Simulation summary

Task: estimate the PW6B95-D3(BJ)//ωB97X-D3(BJ) result for the gas-phase protolysis W(CH3)6 + HBr → W(CH3)5Br + CH4 (remark: the same calculation in ωB97M-V missed its lab check on transition metals' reaction enthalpies).
Answer: enthalpy change from reactants to products at 298 K -162.0 kJ mol⁻¹

Q: What does CCSD(T)//PBE0-D3(BJ) give for the gas-phase reaction RuCl3 + H2 → RuHCl2 + HCl (remark: not checked against measurements; the program warned about an electronic state)?
A: The reaction enthalpy change, ΔH_rxn (298 K) is 2.7 kJ mol⁻¹.

Q: What does PW6B95-D3(BJ)//ωB97X-D3(BJ) give for the gas-phase ligand exchange HfH3Cl + BH3 → HfH4 + BH2Cl (remark: not checked against measurements)?
A: The enthalpy change from reactants to products at 298 K is 123.9 kJ mol⁻¹.

Q: What does PW6B95-D3(BJ)//ωB97X-D3(BJ) give for the gas-phase oxidative addition Rh(acac)(cod) + SiH₂Cl₂ → Rh(SiH₂Cl)(acac)(cod)Cl (acac: acetylacetonate, cod: 1,5-cyclooctadiene) (remark: the same calculation in ωB97M-V missed its lab check on transition metals' reaction enthalpies; a species has a lower, rearranged form)?
A: The enthalpy change from reactants to products at 298 K is 23.7 kJ mol⁻¹.

Q: What does PW6B95-D3(BJ)//ωB97X-D3(BJ) give for the Hf(N(CH₃)₂)3(SiHCl₂) + HN(CH₃)₂ product channel of the gas-phase Hf(N(CH₃)₂)4 + SiH₂Cl₂ reaction (remark: not checked against measurements)?
A: The enthalpy change from reactants to products at 298 K is 52.4 kJ mol⁻¹.

Q: What does ωB97M-V//ωB97X-D3(BJ) give for the gas-phase abstraction Ru(C6H6)(chd) + O → Ru(cyclo[CH2CHCHCHCHCH])(C6H6) + OH (chd: 1,3-cyclohexadiene) (remark: this method missed its lab check on transition metals' reaction enthalpies)?
A: The enthalpy change from reactants to products at 298 K is -76.8 kJ mol⁻¹, the ΔrG(100 °C, 1 bar) is -87.7 kJ mol⁻¹, the ΔrG(200 °C, 1 bar) is -90.8 kJ mol⁻¹, the ΔrG(300 °C, 1 bar) is -94.0 kJ mol⁻¹ and the ΔrG(400 °C, 1 bar) is -97.2 kJ mol⁻¹.

Task: estimate the PBE0-D3(BJ)//ωB97X-D3(BJ) result for the gas-phase ligand-exchange reaction ReF₆ + AlH(CH₃)₂ → ReHF₅ + Al(CH₃)₂F (remark: not checked against measurements; strong spin-orbit coupling is left out).
Answer: enthalpy change from reactants to products at 298 K -106.3 kJ mol⁻¹

Q: What does r2SCAN-D4//ωB97X-D3(BJ) give for the gas-phase formation of Rh(PH₂)F₅ and HF from RhF₆ and PH₃ by protonolysis (remark: the same calculation in ωB97M-V missed its lab check on transition metals' reaction enthalpies; a species has a lower, rearranged form; a species is a high-lying quartet, not what would really form)?
A: The enthalpy change from reactants to products at 298 K is -108.5 kJ mol⁻¹.

Task: estimate the ωB97M-V//ωB97X-D3(BJ) result for ReCl₅ + SiCl₃ → ReCl₄ + SiCl₄ (abstraction, gas phase) (remark: this method missed its lab check on transition metals' reaction enthalpies; strong spin-orbit coupling is left out).
Answer: enthalpy change from reactants to products at 298 K -215.8 kJ mol⁻¹, ΔrG(100 °C, 1 bar) -213.7 kJ mol⁻¹, ΔrG(200 °C, 1 bar) -212.4 kJ mol⁻¹, ΔrG(300 °C, 1 bar) -211.0 kJ mol⁻¹ and ΔrG(400 °C, 1 bar) -209.5 kJ mol⁻¹

Q: What does PBE0-D3(BJ)//ωB97X-D3(BJ) give for the gas-phase ligand-exchange reaction SnH₃(CH₃) + BH₃ → SnH₄ + BH₂CH₃ (remark: not checked against measurements)?
A: The enthalpy change from reactants to products at 298 K is -37.6 kJ mol⁻¹.

Task: estimate the PBE0-D3(BJ)//ωB97X-D3(BJ) result for the gas-phase protolysis Pt(CH3)CpI2 + HI → PtCpI3 + CH4 (remark: the same calculation in ωB97M-V missed its lab check on transition metals' reaction enthalpies).
Answer: enthalpy change from reactants to products at 298 K -82.8 kJ mol⁻¹

Task: estimate the PBE0-D3(BJ)//ωB97X-D3(BJ) result for the gas-phase addition MoOCl3 + BCl3 → Mo(BCl2O)Cl4 (remark: not checked against measurements).
Answer: enthalpy change from reactants to products at 298 K -36.5 kJ mol⁻¹